1. Rh3Si (space group I4/mcm), (101) surface, 10.8 Å film: r2SCAN+SOC density of states within about 0.2 eV of the Fermi level 0.895 states/eV per atom
2. Zr4ZnIn (space group C2/m): DFT-HSE06 density of states within about 0.2 eV of the Fermi level 0.631 states/eV per atom
3. (010)-oriented Al3 La3 Si1 surface (space group Imm2, no. 44), d_slab = 4.4 Å: HSE12+SOC density of states within about 0.2 eV of the Fermi level 0.503 states/eV per atom
4. Sc10Ga3Bi3 (space group P-62m), neutral O interstitial, 32-atom cell, from the pure elements: r2SCAN+rVV10 defect formation energy -6.1 eV
5. Cl1 Re3 S11 Ta3 (space group P1, no. 1), intermediate pair configuration: optB88-vdW (remark: doubtful: it includes the strain energy of another functional's geometry) interaction energy of the pair (negative for attraction) 0.607 eV
6. Al1 Mo1 (space group P4/nmm, no. 129): DFT-PBEsol volume 15 Å³/atom
7. Sn3S4Se2 (space group C2/m): SevenNet-l3i5+D3(BJ) (machine-learned potential) shear modulus (Hill average) 17.62 GPa, Young's modulus (Hill average) 44.62 GPa, Poisson's ratio (Hill average) 0.266
8. Mo1 Ta7 (space group R-3m, no. 166), neutral Ta vacancy (next to 14 Ta), simulation box of 32 atoms: DFT-r2SCAN density of states within about 0.4 eV of the Fermi level 1.084 states/eV per atom
9. Ba1 Mg1, (101)-oriented film, around 12 angstroms thick, outermost barium swapped out for calcium: DFT-HSE06 density of states within about 0.2 eV of the Fermi level 0.777 states/eV per atom
10. Ag2 Si2 Yb1 (space group I4/mmm, no. 139): PET-OMat-S (machine-learned potential) volume 18 Å³/atom
11. (110)-oriented Cu2 Ga1 Ti1 surface (space group Fm-3m, no. 225), d_slab = 8.4 Å: HSE03 calculated band gap 0.0 eV
12. (110)-oriented Al4 Mg1 Pd5 surface (space group P4/mmm, no. 123), d_slab = 4.3 Å: r2SCAN+D3(BJ) (remark: doubtful) density of states within about 0.2 eV of the Fermi level 0.440 states/eV per atom